Calculated properties

Zn4Al3 (space group P-1) / r²SCAN / closest Zn–Al contact distance 2.74 Å / dNN(Zn–Zn) 2.74 Å
Mg2In (space group P-1) / r²SCAN / single-crystal elastic constant C44 17.1 GPa / single-crystal elastic constant C55 19.0 GPa / single-crystal elastic constant C66 19.4 GPa / single-crystal elastic constant C14 -4.7 GPa / single-crystal elastic constant C15 0.6 GPa / single-crystal elastic constant C16 -0.6 GPa